First-principles data

The etch step (*Ge)(*GeH)2Ge(NH2) + H2O(g) → (*Ge)(*GeH)Ge(NH2)(OH) + *GeH2 (H2O breaking the Ge-Ge chain bond) on (110)-oriented germanium in which every top surface atom carries one H atom (periodic slab with a lateral area of 1.36 nm²) was studied in HSE06-D3(BJ)//r2SCAN+rVV10 (remark: not checked against measurements), where its E$_{ads}$ of the reactant (negative if bound) equals -0.35 eV and its reaction energy from separated reactants to product equals 1.10 eV. Within HSE06-D3(BJ)//r2SCAN+rVV10, the ligand transfer F* + TiCl4 → Cl* + TiFCl3, which hands Cl to a top Al atom (originally bonded to 6 F; already with 1 Cl in place of as many F) on 6-coordinate surface site on α-AlF$_3$(01$\bar{1}$2) (lateral cell area of 1.92 nm²) (remark: not checked against measurements) is found to have a reactant adsorption energy before reaction (negative means binding) of -1.51 eV. The reaction O-H* + V(NMe2)4 → O-V(NMe2)3* + HNMe2 (first ligand exchange) on hydroxylated monoclinic HfO$_2$($\bar{1}$11) with 2.3 terminal and 2.3 bridging OH/nm² (1.31 nm² slab cell) was studied in ωB97M-V//r2SCAN+rVV10 (remark: not checked against measurements), where its reactant adsorption energy (negative if bound) equals -1.48 eV, its ΔE$_{rxn}$ from the separated reactants to the separated products equals -1.55 eV, its best-site reaction energy including product desorption, from separated reactants to separated products (best of the sites found) equals -2.80 eV, its ΔE$_{rxn}$ from the separated reactants to the adsorbed products, prior to desorption equals -2.22 eV and its energy required to desorb the gaseous product equals 0.67 eV. Within RPBE//r2SCAN+rVV10, the reaction Al(CH3)3(g) + H* → Al(CH3)2* + CH4(g) (exchange with a surface group; the molecule's C atom bonds to the surface group's H atom, and the rest of the molecule stays on the surface) at a surface N atom on H-covered InN(000-1) (H on three top atoms in four, 1.30 nm² cell) (remark: not checked against measurements) is found to have a reactant adsorption energy (negative if bound) of -1.07 eV, a ΔE$_{rxn}$ from the separated reactants to the separated products of -0.58 eV, a ΔE$_{rxn}$ from the separated reactants to the adsorbed products, prior to desorption of -0.48 eV and an energy required to desorb the gaseous product of -0.10 eV. The reaction C2H2(g) → C2H2* (addition to dangling bonds; one C atom bonds to each site) at two top atoms that face each other across a trough (bare Si and bare Si) on H-terminated Si(110) except at the reaction site (1.25 nm² slab cell) was studied in HSE06-D3(BJ)//r2SCAN+rVV10 (remark: not checked against measurements), where its reactant adsorption energy (negative if bound) equals -0.21 eV and its reaction energy relative to the separated reactants equals -3.10 eV. The reaction N-H* + SiH3Me → N-SiH2Me* + H2 (first ligand exchange) on β-Si$_3$N$_4$(0001) surface with 6.0 NH$_2$/nm² and 6.0 NH/nm² (periodic cell with a 1.50 nm² cross section) was studied in rev-vdW-DF2//r2SCAN+rVV10 (remark: not checked against measurements), where its E$_{ads}$ before reaction (negative = bound) equals -0.29 eV, its ΔE$_{rxn}$ (separated reactants → separated products) equals -0.67 eV, its energy of the adsorbed products relative to the separated reactants, prior to desorption equals -0.70 eV and its ΔE$_{des}$ (gaseous product) equals 0.03 eV. The reaction N-H* + Hf(NEtMe)4 → N-Hf(NEtMe)3* + HNEtMe (first ligand exchange) on TiN(111), with a full layer of NH in the places of the next N (0.93 nm² cell) was studied in r2SCAN+rVV10 (remark: not checked against measurements), where its reactant adsorption energy (negative if bound) equals -1.21 eV, its ΔE$_{rxn}$ from the separated reactants to the separated products equals -0.87 eV, its best-site reaction energy including product desorption, from separated reactants to separated products (best of the sites found) equals -1.66 eV and its ΔE$_{rxn}$ from the separated reactants to the adsorbed products, prior to desorption equals -0.21 eV. Within rev-vdW-DF2//r2SCAN+rVV10, the reaction AsH3(g) → AsH2* + H* (dissociative adsorption; AsH2 goes to the Ga atom and H to the Sb atom) at two bonded surface atoms (bare Ga and bare Sb) on clean GaSb(110) surface (1.58 nm² slab cell) (remark: not checked against measurements) is found to have a reactant adsorption energy (negative if bound) of -0.47 eV and a reaction energy relative to the separated reactants of -0.13 eV. The ligand transfer O* + CCl4 → O-CCl3* + Cl*, which hands Cl to a top W atom (originally bonded to 5 O) on m-WO$_3$(001), clean surface (lateral cell area of 1.08 nm²) was studied in r2SCAN+rVV10 (remark: not checked against measurements), where its reactant adsorption energy before reaction (negative means binding) equals -0.57 eV, its reaction energy from the separated reactants to the product equals -0.90 eV and its reaction energy from the separated reactants to the product, at the best site found equals -1.08 eV. Within HSE06-D3(BJ)//r2SCAN+rVV10 with a CCSD(T) cluster correction, the etch step (*Ge)(*Si)GeF2 + HF(g) → (*Ge)GeF3 + *SiH (HF breaking the Ge-Si back bond; once the site has reacted with 1 HF) on Si0.5Ge0.5(100)-(2×1), with one H on each dimer atom (at the Ge that starts bonded to F at 1.75, F at 1.77, Si at 2.39 and Ge at 2.43 Å, whose 2.39 Å bond breaks, 1.22 nm² cell) (remark: not checked against measurements; one random arrangement of the alloy) is found to have an E$_{ads}$ of the reactant (negative if bound) of -0.35 eV and a reaction energy from separated reactants to product of -0.19 eV. The ligand transfer F* + SiFCl3 → Cl* + SiF2Cl2, which hands Cl to a top Li atom (originally bonded to 5 F) on LiF (100) surface (lateral cell area of 1.18 nm²) was studied in HSE06-D3(BJ)//r2SCAN+rVV10 (remark: not checked against measurements), where its reactant adsorption energy before reaction (negative means binding) equals -0.61 eV, its ΔE$_{rxn}$ (separated reactants → separated products) equals -0.36 eV, its ΔE$_{rxn}$ (separated reactants → adsorbed products, before desorption) equals -0.79 eV and its E$_{des}$(product) equals 0.43 eV. The reaction O-SiH2(NHtBu)* + iPrOH → O-SiH2(OiPr)* + tBuNH2 (co-reactant's ligand exchange; following O-H* + SiH2(NHtBu)2 → O-SiH2(NHtBu)* + tBuNH2; the grafted Si is bonded to one O of the surface) on α-cristobalite SiO$_2$(101) surface with 4.9 single silanol groups/nm² (periodic cell with a 1.63 nm² cross section) was studied in rev-vdW-DF2//r2SCAN+rVV10 (remark: not checked against measurements), where its E$_{ads}$ before reaction (negative = bound) equals -0.84 eV, its ΔE$_{rxn}$ (separated reactants → separated products) equals -0.14 eV and its final-state energy with the by-product desorbed, referenced to the isolated reactants (best site found) equals -0.30 eV. Within r2SCAN+rVV10, the ligand transfer F* + Hacac → acac* + HF, which hands acac to the added Hf atom (originally bonded to 6 F) on HfF$_4$ (100) with one HfF$_4$ unit added (lateral cell area of 1.52 nm²) (remark: not checked against measurements) is found to have a reactant adsorption energy before reaction (negative means binding) of -2.12 eV, a ΔE$_{rxn}$ (separated reactants → separated products) of -0.83 eV, a ΔE$_{rxn}$ (separated reactants → adsorbed products, before desorption) of -1.37 eV, an E$_{des}$(product) of 0.54 eV and a ΔE (separated reactants → separated products, most stable surface structure found) of -1.03 eV. Within RPBE//r2SCAN+rVV10, the reaction H2(g) + Cl* → H* + HCl(g) (exchange with a surface group; the molecule's H atom bonds to the surface group's Cl atom, and the rest of the molecule stays on the surface) at a surface Al atom on otherwise clean AlN(10-10) (a neighbouring N bears H, 1.23 nm² cell) (remark: not checked against measurements) is found to have a reactant adsorption energy (negative if bound) of -0.06 eV and a ΔE$_{rxn}$ from the separated reactants to the separated products of 2.09 eV. The ligand transfer F* + AlCl(CH3)2 → CH3* + AlFCl(CH3), which hands CH3 to a top La atom (originally bonded to 9 F; already with 1 CH3 in place of as many F) on LaF$_3$ (0001) surface (lateral cell area of 1.33 nm²) was studied in HSE06-D3(BJ)//r2SCAN+rVV10 (remark: not checked against measurements), where its reactant adsorption energy before reaction (negative means binding) equals -1.94 eV and its ΔE$_{rxn}$ (separated reactants → adsorbed products, before desorption) equals -0.41 eV. Within RPBE//r2SCAN+rVV10, the reaction AsH3(g) → AsH2* + H* (dissociative adsorption; AsH2 goes to the Ga atom and H to the As atom) at two top atoms that face each other across a trough (bare Ga and bare As) on clean GaAs(110) surface (1.35 nm² slab cell) (remark: not checked against measurements) is found to have a reactant adsorption energy (negative if bound) of -0.03 eV and a reaction energy relative to the separated reactants of 0.17 eV.